{"compound": "(2×1)-reconstructed Si(100) surface with each dimer capped by one OH and one H and all OH on the same side of the row", "system": "band of the Hf-O stretch of O bonded to Hf and Si (mixed with the motion of the slab's own bonds; Si-O stretch of O bonded to Hf and Si; one mode per cell) at the reacting site after the step O-H* + HfCl4 → O-HfCl3* + HCl, 1.2 nm² cell", "method": "GGA-PBEsol", "remark": "the product may have lower forms", "mean bond length ⟨r⟩ of the stretching bonds [Å]": 1.923}
{"compound": "amorphous SiO2 with a surface OH density of 4.1 nm⁻²", "system": "band of the Si-O stretch of O bonded to Hf and Si (mixed with the symmetric Hf-O stretch of O bonded to Hf and Si; the higher in wavenumber of 2 such; one mode per cell) at the reacting site after the step O-H* + O-HfCl3* → (O)2HfCl2* + HCl (earlier: HfCl4 binds at O-H and loses Cl as HCl), 1.5 nm² cell", "method": "rev-vdW-DF2", "remark": "one small patch, and a learned potential made the glass; the product may have lower forms", "mean bond length ⟨r⟩ of the stretching bonds [Å]": 1.631}